DFT results

| formula | case | theory | remark | O Bader charge (ground state) [e] | QTAIM charge of O in the presence of the core hole, including the hole's charge [e] | adsorbate Bader electron gain in the core-hole state (overstates charge transfer) | initial-state O 1s CLS range over like atoms (max − min) [eV] |
|---|---|---|---|---|---|---|---|
| (111) face of TiN with a full O adlayer, one-third H-capped, occupying the positions of the missing next N layer | O atom (in OH; bonded to H, and to Ti of the surface; one of 2 alike) of reacted H2O2 (split into 2 × OH (on Ti)), adsorption density 1.08 nm⁻² | r²SCAN on r²SCAN+rVV10 geometries | an idealized termination; other products may be lower | -1.24 | -0.81 | 0.54 | 0.28 |